Computed values

compound; space group; case; observed; functional; remark; result
W5TeO18; P-3, no. 147; -; -; r²SCAN+U; -; "shear modulus 93 GPa; Young's modulus 189 GPa"
Na12HfO6; R-3; -; -; DFT (r2SCAN); -; "shear modulus 15 GPa; Young's modulus 37 GPa"
ordered Ga0.2Al0.8As; P3m1, no. 156; -; -; hybrid DFT (HSE06); -; net moment 0.00 μB per atom
Zr3WC4; R-3m; -; -; DFT (r2SCAN); -; volume 12.3 Å³ per atom
(001)-oriented Cs2Au3 surface; Immm, no. 71; -; -; r²SCAN+rVV10; -; work function 3.38 eV
BaTiO(BO3)F; P63; -; -; DFT (r2SCAN); -; electronic permittivity by r2SCAN 3.39
Cs2AlRe(CN)6; Fm-3m, no. 225; -; -; r²SCAN+rVV10; -; "shear modulus 23 GPa; Young's modulus 64 GPa"
calcium titanate (CaTiO3); R-3, no. 148; -; CaTiO3 (Pnma): band gap 3.5 eV (approximate value); DFT (r2SCAN); -; calculated band gap 4.15 eV
ScIrSe3; P21/c; no spin; -; DFT (r2SCAN); -; "shear modulus 45.6 GPa; Young's modulus 119 GPa"
(001)-oriented Zn2HfTiN4 surface; Pc, no. 7; -; -; DFT (r2SCAN); -; surface energy 1.80 J/m²
B2 HfPt; -; -; -; DFT (r2SCAN); -; "width of the clear window above the lowest plasmon 0.00 eV; width of the hyperbolic range of photon energy 0.00 eV; chroma C* 33; lightness L* 85; redness a* -10; yellowness b* 31"
calcium monocarbide (CaC); C2/c, no. 15; -; -; DFT (r2SCAN); -; "logarithmic mean energy of the phonons that couple in r2SCAN 18.2 meV; product of λ and the phonons' mean square energy in r2SCAN 122 meV²"
MgHfTiZnAl4; Pmm2, no. 25; spin-orbit: if heavy; -; the Boltzmann equation for a metal (r²SCAN, scaled by Ziman's formula, with PBEsol's spin-orbit correction); -; phonon-limited resistivity at 77 K by Ziman's formula in r2SCAN, with any correction for spin-orbit coupling 1.08 μΩ cm
Sc3SiO; Pm-3m, no. 221; -; -; DFT-PBEsol; -; volume 15.5 Å³ per atom
Zr2Mo; P-3m1, no. 164; -; -; r²SCAN+D4; -; "shear modulus 28 GPa; Young's modulus 78 GPa"
TbPdAs2; P4/nmm, no. 129; -; -; DFT (r2SCAN); -; volume 19.6 Å³ per atom
CuAu-ordered Ga0.5Al0.5N; -; temperature: 300; -; DFT (r2SCAN); -; lattice thermal conductivity along c at 300 K by the Boltzmann equation in r2SCAN 118.58 W/(m K)
Ho7FeNi8Sb8; F-43m; double counting: fixed, bands: r2scan, kelvin: 600; -; r²SCAN+DMFT at 600 K with a fixed double counting, paramagnetic, with an assumed rate for phonons; -; "resistivity at 600 K by DMFT 1279 μΩ cm; Seebeck coefficient at 600 K by DMFT 53 μV/K"
(11-20)-oriented Ba2PtIn2As3 surface; P-6m2, no. 187; -; -; r²SCAN+rVV10; -; surface energy 0.86 J/m²
SmMoO3; Cmcm, no. 63; -; -; r²SCAN+U; 4f levels left out; calculated band gap 2.55 eV
CaAl9Bi2Sb7Te; R3m, no. 160; -; -; DFT (r2SCAN); -; "shear modulus 29 GPa; Young's modulus 73 GPa"
Lu2SeS2; Immm, no. 71; -; -; hybrid DFT (HSE06); -; calculated least direct gap 3.22 eV
Ti5Sn2H8; Cmmm, no. 65; -; -; DFT (r2SCAN); -; energy of formation -0.44 eV per atom
La3Al5O12; Ia-3d; temperature: 300; -; Boltzmann equation in PET-MAD, on a structure that the potential relaxed and DFT didn't; -; "mean lattice thermal conductivity at 300 K by the Boltzmann equation in a learned potential 7.91 W/(m K); lattice thermal conductivity in its best direction at 300 K by the Boltzmann equation in a learned potential 7.91 W/(m K); lattice thermal conductivity in its worst direction at 300 K by the Boltzmann equation in a learned potential 7.91 W/(m K); ratio of the best direction's lattice thermal conductivity to the worst's at 300 K by the Boltzmann equation in a learned potential 1.00; mean lattice thermal conductivity with one isotope of each element at 300 K by the Boltzmann equation in a learned potential 7.91 W/(m K); mean width of the phonons, as a share of their frequency, at 300 K by the Boltzmann equation in a learned potential 1.43 %"